Calculated properties

amorphous phase of In-Ga-Zn-O with 1:4:1 cation stoichiometry, Ga atom (neighbours O at 1.87, 1.88, 1.91, 1.94 and 2.30 Å; nearest metal Zn at 2.98 Å; 2.84 Å from the defect) at interstitial H (charge +1; as a hydroxyl; nearest metals Ga at 2.3 Å, In at 2.5 Å, In at 2.5 Å, Ga at 2.6 Å and Ga at 2.8 Å); HSE06 on r²SCAN geometries (remark: such values missed their lab check; a learned potential made the glass); quadrupole coupling C_Q of ⁷¹Ga: -18.9 MHz; field-gradient asymmetry η: 0.35
amorphous-phase Ga$_{2}$O$_{3}$, Ga atom (bonded to 4 O; 2.70 Å from the defect) at interstitial H (charge -1; as a hydroxyl; nearest metals Ga at 2.5 Å, Ga at 2.5 Å, Ga at 2.7 Å, Ga at 3.2 Å and Ga at 3.2 Å); LAK on r²SCAN geometries (remark: such values missed their lab check; a learned potential made the glass; metals trap two of the electrons); quadrupole coupling C_Q of ⁷¹Ga: 19.0 MHz
indium gallium oxide (amorphous, 1 In per 5 Ga), Ga atom (bonded to 4 O at 1.81 to 1.91 Å), defect-free, quenched sample 4; r²SCAN with semicore states (remark: such values missed their lab check; a learned potential made the glass); quadrupole coupling C_Q of ⁷¹Ga: -24.3 MHz
amorphous Ga-Zn oxide (Ga:Zn = 1:1), Ga atom (bonded to 5 O at 1.88 to 2.18 Å), defect-free, quenched sample 6; r²SCAN with semicore states (remark: such values missed their lab check; a learned potential made the glass); quadrupole coupling C_Q of ⁷¹Ga: -18.4 MHz
amorphous In-Ga oxide (In:Ga = 1:2), Ga atom (bonded to 4 O; 2.70 Å from the defect) at interstitial H (charge +1; as a hydroxyl; nearest metals Ga at 2.3 Å, In at 2.6 Å, In at 2.6 Å, Ga at 2.7 Å and Ga at 2.7 Å); HSE06 on r²SCAN geometries (remark: such values missed their lab check; a learned potential made the glass); quadrupole coupling C_Q of ⁷¹Ga: -14.6 MHz
gallium zinc oxide (amorphous, 2 Ga per 1 Zn), Ga atom (with a share of the trapped electrons; neighbours O at 1.85, 1.86 and 1.93 Å; nearest metal Ga at 2.47 Å; 4.62 Å from the defect) at interstitial H (charge -1; as a hydroxyl; nearest metals Ga at 2.5 Å, Ga at 2.7 Å, Ga at 3.1 Å, Ga at 3.3 Å and Ga at 3.3 Å); HSE06 on r²SCAN geometries (remark: such values missed their lab check; a learned potential made the glass; metals trap two of the electrons; includes a lasting rearrangement of the glass); quadrupole coupling C_Q of ⁷¹Ga: 17.3 MHz; field-gradient asymmetry η: 0.47
gallium zinc oxide (amorphous, 5 Ga per 1 Zn), Ga atom (bonded to 4 O and 1 H; to 5 O without the defect; 2.08 Å from the defect) at an O vacancy holding two H (charge +2; as one H on metal and a hydroxyl; the missing O was bonded to 2 Ga and 1 Zn; nearest metals Ga at 1.8 Å, Ga at 2.1 Å, Zn at 2.5 Å, Ga at 2.9 Å and Ga at 3.1 Å); r²SCAN (remark: such values missed their lab check; a learned potential made the glass; the sign means little, as η is near 1); quadrupole coupling C_Q of ⁷¹Ga: -18.1 MHz; field-gradient asymmetry η: 0.97